formula	symmetry	system	functional	result
chromium selenide bromide (CrSeBr)	#59	2D sheet, 1 layer	rVV10	theoretical Eg 0.37 eV
MgN4Zr3	#139	-	PBEsol	V/N 11.5 Å³/atom
Co5IrSc6 (010) surface	#65	13.1 Å film	r2SCAN	DOS within ~0.2 eV of EF 0.533 states/eV per atom; largest on-site spin moment 1.486 μB
HfFeIrGa	F-43m	(110) surface, 4.3 Å film	HSE06	largest on-site spin moment 2.774 μB
Ga3NiSn2Y3 (10-10) surface	#189	18.7 Å film	r2SCAN	mean nearest-neighbor separation 2.719 angstrom; slab thickness d between the centres of the outermost atoms 16.93 angstrom; smallest interatomic separation 2.555 angstrom
K2PbSnGeSe4	Cm	-	mBEEF	formation enthalpy -0.72 eV/atom
Cu4Ni4Pd (100) surface	#139	7.6 Å film	PBEsol	E_vac − EF 4.63 eV
Pb3SnS4	P21/m	(010) surface, 8.3 Å film	r2SCAN+rVV10	specific surface energy 0.33 J/m²